Compound & Space group & Method & Result \\
\hline
Ca$_{3}$Rh$_{4}$Al$_{12}$ & P6$_{3}$/mmc, no. 194 & DFT-r2SCAN & average Bader charge of Ca 1.30 e; average Bader charge of Rh -4.23 e; average Bader charge of Al 1.09 e \\
K$_{2}$Co$_{3}$AcF$_{12}$ & R$\bar{3}$, no. 148 & r2SCAN+U & average Bader charge of K 0.92 e; average Bader charge of Co 1.71 e; average Bader charge of Ac 2.50 e; average Bader charge of F -0.79 e \\
KNaEuNbO$_{5}$ & P4/nmm, no. 129 & DFT-r2SCAN & average Bader charge of K 0.85 e; average Bader charge of Na 0.87 e; average Bader charge of Eu 2.10 e; average Bader charge of Nb 2.70 e; average Bader charge of O -1.31 e \\
α-tungsten hexachloride & - & r2SCAN+rVV10 & average Bader charge of W 2.51 e; average Bader charge of Cl -0.42 e \\
Ba$_{5}$SnTe$_{6}$ & C2/m, no. 12 & r2SCAN+rVV10 & average Bader charge of Ba 1.40 e; average Bader charge of Sn 0.79 e; average Bader charge of Te -1.30 e \\
ZrMoCr & Imma & DFT-r2SCAN & average Bader charge of Zr 1.32 e; average Bader charge of Mo -1.05 e; average Bader charge of Cr -0.27 e \\
BiMgF5 & Immm & DFT-r2SCAN & average Bader charge of Bi 2.30 e; average Bader charge of Mg 1.80 e; average Bader charge of F -0.82 e \\
SrMgIn4 & Immm & DFT-r2SCAN & average Bader charge of Sr 1.34 e; average Bader charge of Mg 1.37 e; average Bader charge of In -0.68 e \\
C$_{8}$H$_{16}$FeN$_{4}$Na$_{2}$O$_{4}$S$_{2}$ & P2$_{1}$/c, no. 14 & r2SCAN+rVV10 & average Bader charge of Na 0.90 e; average Bader charge of Fe 0.94 e; average Bader charge of C 0.30 e; average Bader charge of O -1.32 e; average Bader charge of N -1.50 e; average Bader charge of H 0.22 e \\
C$_{16}$H$_{28}$CoN$_{10}$O$_{10}$ & P$\bar{1}$, no. 2 & r2SCAN+rVV10 & average Bader charge of Co 1.44 e; average Bader charge of C 0.65 e; average Bader charge of O -1.28 e; average Bader charge of N -0.86 e; average Bader charge of H 0.34 e \\
Sr3Rh2Zn & R-3c & DFT-r2SCAN & average Bader charge of Sr 1.25 e; average Bader charge of Rh -1.58 e; average Bader charge of Zn -0.60 e \\
Y$_{3}$MgAl$_{2}$ & P4/mmm, no. 123 & DFT-r2SCAN & average Bader charge of Y 1.27 e; average Bader charge of Mg -0.50 e; average Bader charge of Al -1.65 e \\
CsCO$_{2}$N$_{6}$ & P2$_{1}$/c, no. 14 & DFT-r2SCAN & average Bader charge of Cs 0.92 e; average Bader charge of C 1.08 e; average Bader charge of O -0.58 e; average Bader charge of N -0.14 e \\
Heusler ErAu$_{2}$In & - & DFT-r2SCAN & average Bader charge of Er 1.71 e; average Bader charge of Au -1.08 e; average Bader charge of In 0.45 e \\
Sr$_{3}$Te$_{4}$O$_{11}$ & P$\bar{1}$, no. 2 & DFT-r2SCAN & average Bader charge of Sr 1.68 e; average Bader charge of Te 2.29 e; average Bader charge of O -1.29 e \\
CeHO & R$\bar{3}$m, no. 166 & DFT-r2SCAN & average Bader charge of Ce 2.03 e; average Bader charge of O -1.35 e; average Bader charge of H -0.68 e \\